DFT results

Task: estimate the RPBE//r2SCAN+rVV10 result for the reaction Zn-O-H* + Ti(OMe)4 → Zn-O-Ti(OMe)3* + MeOH (next cycle's ligand exchange; following O-H* + ZnMe2 → O-ZnMe* + CH4 and then O-ZnMe* + H2O → O-Zn(OH)* + CH4; the grafted Zn is bonded to one O and one OH of the surface) on α-cristobalite SiO2(101) with 4.9 single silanols per nm² (1.63 nm² cell) (remark: r2SCAN+rVV10 missed its lab check on barriers).
Answer: energy barrier relative to the adsorbed reactants 0.70 eV, E(TS) − E(separated reactants) 0.38 eV, E(TS) − E(adsorbed products) 0.48 eV and overall kinetic barrier (largest E_later − E_earlier over all pairs of states, counting desorption) 0.70 eV